{"formula": "TlI (111)/Si₃Ge (210) [diamond structure (310)] interface", "xc": "r2SCAN+rVV10 with HSE06 band edges", "valence offset (film less substrate) [eV]": -1.35, "conduction offset (film less substrate) [eV]": 0.0729}
{"formula": "SrZrO3", "sg": "Pnma", "xc": "r²SCAN", "formation energy [eV/atom]": -3.59, "measured": "formation enthalpy -1767.3 kJ/mol (298 K)"}
{"formula": "SiC (110) [F4̄3m]/YScO₃ (100) interface", "xc": "r2SCAN+rVV10 with HSE06 band edges", "valence offset (film less substrate) [eV]": 2.69, "conduction offset (film less substrate) [eV]": -1.39}
{"formula": "CaH₂ (001)/SnO₂ (101) interface", "xc": "r2SCAN+rVV10 with HSE06 band edges", "valence offset (film less substrate) [eV]": 0.834, "conduction offset (film less substrate) [eV]": 2.11}
{"formula": "Fm-3m LaBi(100) on I4/mmm CsAuCl3(001)", "xc": "r2SCAN+rVV10", "remark": "this method failed a lab check: work of separation", "work of separation [J/m²]": 0.254}
{"formula": "alpha-RbN3", "sg": "I4/mcm", "xc": "r2SCAN+rVV10", "shear modulus [GPa]": 11, "Young's modulus [GPa]": 29}
{"formula": "RbGeI₃ (100) contacted by ZrSi₂ (010)", "xc": "r2SCAN+rVV10 with HSE06 band edges", "remark": "this method failed a lab check: a barrier's change between two metals on one substrate", "electron barrier [eV]": 0.796, "hole barrier [eV]": -0.438}
{"formula": "Gd₂O₃ (110) covered by Ag (100)", "xc": "r2SCAN+rVV10", "shortest distance across [Å]": 2.38, "interface dipole [eV]": 1.60}